Simulation summary

Q: What does r²SCAN give for the (0001) face of rhombohedral nickel subselenide (thickness t = 14.2 Å)?
A: The average nearest-neighbor distance ⟨d_NN⟩ is 2.346 Å, the film thickness (nucleus to nucleus) is 13.24 Å and the minimum nearest-neighbour distance is 2.313 Å.

Q: What does HSE give for the (001) face of silver antimony disulfide (AgSbS2) (P2/c, No. 13) (thickness t = 10.8 Å)?
A: The average nearest-neighbor distance ⟨d_NN⟩ is 2.460 Å, the film thickness (nucleus to nucleus) is 9.307 Å and the minimum nearest-neighbour distance is 2.385 Å.

Task: estimate the HSE result for the (010) face of Ca4SrS5 (C2/m, No. 12) (thickness t = 8.1 Å).
Answer: average nearest-neighbor distance ⟨d_NN⟩ 2.739 Å, film thickness (nucleus to nucleus) 6.145 Å and minimum nearest-neighbour distance 2.683 Å

Task: estimate the HSE result for the (100) face of Zn4CdS2Se3 (Imm2, No. 44) (thickness t = 3.9 Å).
Answer: average nearest-neighbor distance ⟨d_NN⟩ 2.332 Å, film thickness (nucleus to nucleus) 2.881 Å and minimum nearest-neighbour distance 2.250 Å

Task: estimate the r²SCAN result for the (010) surface of PdZn5 (Cmmm) (5.8 Å film).
Answer: average nearest-neighbor distance ⟨d_NN⟩ 2.680 Å, film thickness (nucleus to nucleus) 3.885 Å and minimum nearest-neighbour distance 2.680 Å

Q: What does r²SCAN give for the (010) surface of RhPd5 (Cmmm) (5.8 Å film)?
A: The average nearest-neighbor distance ⟨d_NN⟩ is 2.713 Å, the film thickness (nucleus to nucleus) is 3.793 Å and the minimum nearest-neighbour distance is 2.713 Å.

Task: estimate the r²SCAN result for the (100) face of PtRh2Ru (I-4m2, No. 119) (thickness t = 7.6 Å).
Answer: average nearest-neighbor distance ⟨d_NN⟩ 2.613 Å, film thickness (nucleus to nucleus) 5.675 Å and minimum nearest-neighbour distance 2.579 Å

Q: What does r²SCAN give for the (001) face of AgMgBa (Pnma, No. 62) (thickness t = 4.5 Å)?
A: The average nearest-neighbor distance ⟨d_NN⟩ is 2.922 Å, the film thickness (nucleus to nucleus) is 3.481 Å and the minimum nearest-neighbour distance is 2.773 Å.

Q: What does r²SCAN give for the (100) face of CuAg (P4/nmm, No. 129) (thickness t = 7.1 Å)?
A: The average nearest-neighbor distance ⟨d_NN⟩ is 2.576 Å, the film thickness (nucleus to nucleus) is 5.827 Å and the minimum nearest-neighbour distance is 2.384 Å.

Task: estimate the r²SCAN result for the (010) face of Cu3Co (C2/m, No. 12) (thickness t = 6.1 Å).
Answer: average nearest-neighbor distance ⟨d_NN⟩ 2.424 Å, film thickness (nucleus to nucleus) 4.887 Å and minimum nearest-neighbour distance 2.311 Å

Task: estimate the r²SCAN result for the (110) face of TaTi (P4/mmm, No. 123) (thickness t = 8.2 Å).
Answer: average nearest-neighbor distance ⟨d_NN⟩ 2.756 Å, film thickness (nucleus to nucleus) 6.409 Å and minimum nearest-neighbour distance 2.732 Å

Task: estimate the r²SCAN result for the (110) face of Al3Au4 (I4/mmm, No. 139) (thickness t = 4.9 Å).
Answer: average nearest-neighbor distance ⟨d_NN⟩ 2.611 Å, film thickness (nucleus to nucleus) 2.681 Å and minimum nearest-neighbour distance 2.577 Å